Computed values

| crystal | case | method | remark | result |
|---|---|---|---|---|
| gaseous Y(iPr-fmd)2 | name: bis(N,N'-diisopropylformamidinato)yttrium | ωB97M-V//ωB97X-D3(BJ) | a ground state's spin is unsure; more diffuse functions might bind the anion more; the ion is at best metastable | Y 5s character of the added electron's orbital in the geometry-optimised anion 51 %; Y 4d character of the added electron's orbital in the geometry-optimised anion 12 %; weight of the relaxed anion's excess-electron orbital outside the span of the occupied free-atom shells 27 %; root-mean-square radius of the excess electron's orbital at the optimized anion geometry 3.1 Å |
| gaseous YCl2(SMe) | name: dichloro(methanethiolato)yttrium | ωB97M-V//ωB97X-D3(BJ) | - | Y 5s character of the added electron's orbital in the geometry-optimised anion 40 %; Y 4d character of the added electron's orbital in the geometry-optimised anion 35 %; weight of the relaxed anion's excess-electron orbital outside the span of the occupied free-atom shells 22 %; root-mean-square radius of the excess electron's orbital at the optimized anion geometry 2.2 Å |
| gaseous Y(MeCp)2 | name: bis(methylcyclopentadienyl)yttrium | ωB97M-V//ωB97X-D3(BJ) | spin-contaminated | Y 5s character of the added electron's orbital in the geometry-optimised anion 48 %; Y 4d character of the added electron's orbital in the geometry-optimised anion 33 %; C 2p character of the added electron's orbital in the geometry-optimised anion 5 %; weight of the relaxed anion's excess-electron orbital outside the span of the occupied free-atom shells 13 %; root-mean-square radius of the excess electron's orbital at the optimized anion geometry 2.6 Å |
| gaseous YOF | name: fluorooxoyttrium | ωB97M-V//ωB97X-D3(BJ) | - | Y 5s character of the added electron's orbital in the geometry-optimised anion 61 %; Y 4d character of the added electron's orbital in the geometry-optimised anion 6 %; weight of the relaxed anion's excess-electron orbital outside the span of the occupied free-atom shells 30 %; root-mean-square radius of the excess electron's orbital at the optimized anion geometry 2.7 Å |
| gaseous YBr2 | name: yttrium dibromide | ωB97M-V//ωB97X-D3(BJ) | - | Y 5s character of the added electron's orbital in the geometry-optimised anion 68 %; Y 4d character of the added electron's orbital in the geometry-optimised anion 25 %; weight of the relaxed anion's excess-electron orbital outside the span of the occupied free-atom shells 7 %; root-mean-square radius of the excess electron's orbital at the optimized anion geometry 2.3 Å |
| gaseous YI2(OH) | name: hydroxodiiodoyttrium | ωB97M-V//ωB97X-D3(BJ) | - | Y 5s character of the added electron's orbital in the geometry-optimised anion 42 %; Y 4d character of the added electron's orbital in the geometry-optimised anion 34 %; weight of the relaxed anion's excess-electron orbital outside the span of the occupied free-atom shells 21 %; root-mean-square radius of the excess electron's orbital at the optimized anion geometry 2.2 Å |